{"formula": "slab model of the orthorhombic Pca21 Hf0.5Zr0.5O2 (011) surface (free-standing, 8 cation layers)", "case": "polar c axis, alternating Hf and Zr planes, 1×2 supercell, 3 F⁻ adsorbed on the positive surface and 3 O replaced by F on the negative surface per 75 Å² cell", "xc": "r²SCAN+rVV10", "remark": "not checked against measurements", "mean bond length of F bound to 1 cation (at the polarization's positive face) [Å]": 1.92, "mean Bader charge of F bound to 1 cation (at the polarization's positive face) [e]": -0.71, "mean bond length of fluorine with 2 cation neighbours on the positively polarised face [Å]": 2.18, "average q_Bader of F bound to 2 cations (P+ face) [e]": -0.78, "mean bond length of oxygen with 2 cation neighbours on the positively polarised face [Å]": 2.00, "average q_Bader of O bound to 2 cations (P+ face) [e]": -1.27}